Simulation summary

* trigonal NbS2Se2Sn (space group P-3m1, no. 164), Al incorporated on the Sn sublattice, site fraction 1/4: HSE06+D3(BJ) density of states within about 0.4 eV of the Fermi level 0.239 states/eV per atom
* hexagonal GeSc2Te (space group P63/mmc, no. 194): DFT-PBEsol lowest optical phonon at the zone centre (negative if imaginary) 79.53 cm⁻¹